{"compound": "Bi12Ta3MoO28", "space_group": "P1", "method": "r²SCAN", "formation energy [eV/atom]": -1.82}
{"compound": "W2C", "space_group": "Pbcn", "method": "PBEsol", "formation energy [eV/atom]": -0.09, "measured": "W2C (P-3m1): formation enthalpy -26.4 kJ/mol (298 K)"}
{"compound": "Al₅Mn₂", "space_group": "P6₃/mmc", "method": "r²SCAN", "formation energy [eV/atom]": -0.23}
{"compound": "AuPtBa", "space_group": "P-6m2", "method": "r²SCAN", "formation energy [eV/atom]": -0.75}
{"compound": "AgNiLu₂", "space_group": "Fm-3m", "method": "r²SCAN", "formation energy [eV/atom]": -0.31}
{"compound": "Ge₂As₂Te₅", "space_group": "P-3m1", "method": "optB86b-vdW", "formation energy [eV/atom]": -0.04}
{"compound": "Ti₅Fe₁₁O₂₄", "space_group": "P1", "method": "r²SCAN", "formation energy [eV/atom]": -2.23}
{"compound": "Ag₃Na₅S₄", "space_group": "Pccm", "method": "r²SCAN", "formation energy [eV/atom]": -0.74}
{"compound": "Al₄₀Sc₂₄O₉₅Te", "space_group": "P1", "method": "r²SCAN", "formation energy [eV/atom]": -3.42}
{"compound": "BaIrIn2", "space_group": "Cmcm", "method": "r²SCAN", "formation energy [eV/atom]": -0.50}
{"compound": "IrAl₂O₆", "space_group": "P4₂/mnm", "method": "r2SCAN+rVV10", "formation energy [eV/atom]": -2.19}
{"compound": "NiBaO₂", "space_group": "Cmcm", "method": "r²SCAN", "formation energy [eV/atom]": -2.06}
{"compound": "LiGe₂Te₃", "space_group": "C2/m", "method": "r2SCAN+rVV10", "formation energy [eV/atom]": -0.30}
{"compound": "Cd3BeS4", "space_group": "P-43m", "method": "r2SCAN+rVV10", "formation energy [eV/atom]": -0.86}
{"compound": "Zr₅Ge₂Te₂", "space_group": "Cmce", "method": "r²SCAN", "formation energy [eV/atom]": -0.93}
{"compound": "CuNbSi", "space_group": "Pnma", "method": "r²SCAN", "formation energy [eV/atom]": -0.50}
{"compound": "Co₃Nb₂Ge", "space_group": "P6₃/mmc", "method": "PBEsol", "formation energy [eV/atom]": -0.38}
{"compound": "BePu₂Si₃", "space_group": "Fmmm", "method": "r²SCAN", "formation energy [eV/atom]": -0.60}
{"compound": "RhHg₈Mg₇O₁₆", "space_group": "C2/m", "method": "r2SCANh", "formation energy [eV/atom]": -1.52}
{"compound": "SrMg7Hg8O16", "space_group": "C2/m", "method": "B3LYP", "formation energy [eV/atom]": -1.61}
{"compound": "Fe₂Sr₂LiN₃", "space_group": "C2/c", "method": "r²SCAN", "formation energy [eV/atom]": -0.70}
{"compound": "SnNi₈Pb₇I₈O₄₈", "space_group": "C2", "method": "HSE06", "formation energy [eV/atom]": -0.71}
{"compound": "Ga8O5(BO4)(BO3)3", "space_group": "Cm", "method": "HSE06", "formation energy [eV/atom]": -2.13}
{"compound": "VCaO₂", "space_group": "R-3m", "method": "r²SCAN", "formation energy [eV/atom]": -2.72}